DFT results

Task: estimate the transition-state theory with Eckart tunneling on PW6B95-D3(BJ)//ωB97X-D3(BJ) result for the gas-phase reaction HfCp2Cl2 + SiH3OSiOSiH3 → Hf(SiCl(OSiH3)2)Cp2Cl (second reactant: a molecular model of a twofold Si, which is a silylene; surface modeled: silica) (remark: not checked against measurements; overstated, as the saddle lies below the reactants).
Answer: log₁₀ of the rate coefficient in cm³ molecule⁻¹ s⁻¹ at 100 °C in the high-pressure limit -12.5, log₁₀ of the rate coefficient in cm³ molecule⁻¹ s⁻¹ at 200 °C in the high-pressure limit -13.3, log₁₀ of the rate coefficient in cm³ molecule⁻¹ s⁻¹ at 300 °C in the high-pressure limit -13.8 and log₁₀ of the rate coefficient in cm³ molecule⁻¹ s⁻¹ at 400 °C in the high-pressure limit -14.2

Task: estimate the transition-state theory with Eckart tunneling on PBE0-D3(BJ)//ωB97X-D3(BJ) result for the vapor-phase ligand metathesis of TiF4 with Al(CH3)3 giving Ti(CH3)F3 and Al(CH3)2F (remark: not checked against measurements; overstated, as the saddle lies below the reactants).
Answer: log₁₀ of the rate coefficient in cm³ molecule⁻¹ s⁻¹ at 100 °C in the high-pressure limit -9.8, log₁₀ of the rate coefficient in cm³ molecule⁻¹ s⁻¹ at 200 °C in the high-pressure limit -10.4, log₁₀ of the rate coefficient in cm³ molecule⁻¹ s⁻¹ at 300 °C in the high-pressure limit -11.0 and log₁₀ of the rate coefficient in cm³ molecule⁻¹ s⁻¹ at 400 °C in the high-pressure limit -11.4

Q: What does transition-state theory with Eckart tunneling on PBE0-D3(BJ)//ωB97X-D3(BJ) give for the AlH(CH2)(CH3) + NH3 abstraction channel of the gas-phase AlH(CH3)2 + NH2 reaction (remark: overstated, as the saddle lies below the reactants)?
A: The log₁₀ of the rate coefficient in cm³ molecule⁻¹ s⁻¹ at 100 °C in the high-pressure limit is -9.2, the log₁₀ of the rate coefficient in cm³ molecule⁻¹ s⁻¹ at 200 °C in the high-pressure limit is -9.4, the log₁₀ of the rate coefficient in cm³ molecule⁻¹ s⁻¹ at 300 °C in the high-pressure limit is -9.8 and the log₁₀ of the rate coefficient in cm³ molecule⁻¹ s⁻¹ at 400 °C in the high-pressure limit is -10.2.

Task: estimate the transition-state theory with Eckart tunneling on PBE0-D3(BJ)//ωB97X-D3(BJ) result for the protolysis reaction MoCl4(g) + HN(CH3)2(g) → Mo(N(CH3)2)Cl3(g) + HCl(g) (remark: the same calculation in ωB97M-V missed its lab check on rates).
Answer: log₁₀ of the rate coefficient in cm³ molecule⁻¹ s⁻¹ at 100 °C in the high-pressure limit -18.1, log₁₀ of the rate coefficient in cm³ molecule⁻¹ s⁻¹ at 200 °C in the high-pressure limit -17.2, log₁₀ of the rate coefficient in cm³ molecule⁻¹ s⁻¹ at 300 °C in the high-pressure limit -16.5 and log₁₀ of the rate coefficient in cm³ molecule⁻¹ s⁻¹ at 400 °C in the high-pressure limit -16.0

Q: What does transition-state theory with Eckart tunneling on r2SCAN-D4//ωB97X-D3(BJ) give for the abstraction reaction CoCl2 + H → CoCl + HCl in the gas phase (remark: not checked against measurements; in ωB97M-V at 300 °C it's limited by collisions, so only an upper bound; overstated, as the saddle lies below the reactants)?
A: The log₁₀ of the rate coefficient in cm³ molecule⁻¹ s⁻¹ at 100 °C in the high-pressure limit is -8.7, the log₁₀ of the rate coefficient in cm³ molecule⁻¹ s⁻¹ at 200 °C in the high-pressure limit is -8.6, the log₁₀ of the rate coefficient in cm³ molecule⁻¹ s⁻¹ at 300 °C in the high-pressure limit is -8.6 and the log₁₀ of the rate coefficient in cm³ molecule⁻¹ s⁻¹ at 400 °C in the high-pressure limit is -8.5.

Q: What does transition-state theory with Eckart tunneling on r2SCAN-D4//ωB97X-D3(BJ) give for the bimolecular gas-phase addition step CH4 + WO2Cl2 → W(CH3O)(OH)Cl2 (remark: not checked against measurements; needs a change of spin, so may be far slower; may be far slower at low pressure; a path in another spin may be far faster; strong spin-orbit coupling is left out)?
A: The common logarithm of the limiting high-pressure second-order rate constant in cm³/(molecule·s) at 100 °C via the singlet pathway is -64.3, the common logarithm of the limiting high-pressure second-order rate constant in cm³/(molecule·s) at 200 °C via the singlet pathway is -53.4, the common logarithm of the limiting high-pressure second-order rate constant in cm³/(molecule·s) at 300 °C via the singlet pathway is -46.3 and the common logarithm of the limiting high-pressure second-order rate constant in cm³/(molecule·s) at 400 °C via the singlet pathway is -41.2.

Task: estimate the transition-state theory with Eckart tunneling on ωB97M-V//ωB97X-D3(BJ) result for B(CH3)3 + HCl → BCl(CH3)2 + CH4 (gas-phase protonolysis) (remark: this method missed its lab check on rates).
Answer: log₁₀ of the rate coefficient in cm³ molecule⁻¹ s⁻¹ at 100 °C in the high-pressure limit -24.9, log₁₀ of the rate coefficient in cm³ molecule⁻¹ s⁻¹ at 200 °C in the high-pressure limit -22.4, log₁₀ of the rate coefficient in cm³ molecule⁻¹ s⁻¹ at 300 °C in the high-pressure limit -20.8 and log₁₀ of the rate coefficient in cm³ molecule⁻¹ s⁻¹ at 400 °C in the high-pressure limit -19.6

Task: estimate the transition-state theory with Eckart tunneling on PW6B95-D3(BJ)//ωB97X-D3(BJ) result for the gas-phase oxidative addition MoCp2 + CH4 → MoH(CH3)Cp2 (remark: the same calculation in ωB97M-V missed its lab check on rates; needs a change of spin, so may be far slower; may be far slower at low pressure).
Answer: common logarithm of the limiting high-pressure second-order rate constant in cm³/(molecule·s) at 100 °C via the singlet pathway -22.2, common logarithm of the limiting high-pressure second-order rate constant in cm³/(molecule·s) at 200 °C via the singlet pathway -20.5, common logarithm of the limiting high-pressure second-order rate constant in cm³/(molecule·s) at 300 °C via the singlet pathway -19.3 and common logarithm of the limiting high-pressure second-order rate constant in cm³/(molecule·s) at 400 °C via the singlet pathway -18.4

Q: What does transition-state theory with Eckart tunneling on r2SCAN-D4//ωB97X-D3(BJ) give for the gas-phase reaction Al(CH3CH(CH3)O)(CH3)2 + cyclo[OSiH2OSiH2OSiH2] → Al(OSiH2OSiH2OSiH2CH3)(CH3CH(CH3)O)(CH3) (second reactant: a molecular model of a siloxane ring of three Si; surface modeled: silica) (remark: not checked against measurements)?
A: The log₁₀ of the rate coefficient in cm³ molecule⁻¹ s⁻¹ at 100 °C in the high-pressure limit is -20.3, the log₁₀ of the rate coefficient in cm³ molecule⁻¹ s⁻¹ at 200 °C in the high-pressure limit is -19.5, the log₁₀ of the rate coefficient in cm³ molecule⁻¹ s⁻¹ at 300 °C in the high-pressure limit is -18.9 and the log₁₀ of the rate coefficient in cm³ molecule⁻¹ s⁻¹ at 400 °C in the high-pressure limit is -18.5.

Task: estimate the transition-state theory with Eckart tunneling on r2SCAN-D4//ωB97X-D3(BJ) result for the abstraction reaction GeCl2 + H → GeCl + HCl in the gas phase (remark: overstated, as the saddle lies below the reactants; the pair may be trapped as a complex).
Answer: log₁₀ of the rate coefficient in cm³ molecule⁻¹ s⁻¹ at 100 °C in the high-pressure limit -8.7, log₁₀ of the rate coefficient in cm³ molecule⁻¹ s⁻¹ at 200 °C in the high-pressure limit -8.6, log₁₀ of the rate coefficient in cm³ molecule⁻¹ s⁻¹ at 300 °C in the high-pressure limit -8.6 and log₁₀ of the rate coefficient in cm³ molecule⁻¹ s⁻¹ at 400 °C in the high-pressure limit -8.7

Q: What does transition-state theory with Eckart tunneling on r2SCAN-D4//ωB97X-D3(BJ) give for the vapor-phase ligand metathesis of MoO2I2 with SiH2Cl2 giving MoH(O)2I and SiHCl2I (remark: not checked against measurements)?
A: The log₁₀ of the rate coefficient in cm³ molecule⁻¹ s⁻¹ at 100 °C in the high-pressure limit is -31.1, the log₁₀ of the rate coefficient in cm³ molecule⁻¹ s⁻¹ at 200 °C in the high-pressure limit is -27.8, the log₁₀ of the rate coefficient in cm³ molecule⁻¹ s⁻¹ at 300 °C in the high-pressure limit is -25.6 and the log₁₀ of the rate coefficient in cm³ molecule⁻¹ s⁻¹ at 400 °C in the high-pressure limit is -24.1.

Task: estimate the transition-state theory with Eckart tunneling on r2SCAN-D4//ωB97X-D3(BJ) result for the gas-phase reaction WCl5 + cyclo[OSiH2OSiH2OSiH2] → W(OSiH2OSiH2OSiH2Cl)Cl4 (second reactant: a molecular model of a siloxane ring of three Si; surface modeled: silica) (remark: not checked against measurements; strong spin-orbit coupling is left out).
Answer: log₁₀ of the rate coefficient in cm³ molecule⁻¹ s⁻¹ at 100 °C in the high-pressure limit -21.4, log₁₀ of the rate coefficient in cm³ molecule⁻¹ s⁻¹ at 200 °C in the high-pressure limit -20.1, log₁₀ of the rate coefficient in cm³ molecule⁻¹ s⁻¹ at 300 °C in the high-pressure limit -19.1 and log₁₀ of the rate coefficient in cm³ molecule⁻¹ s⁻¹ at 400 °C in the high-pressure limit -18.4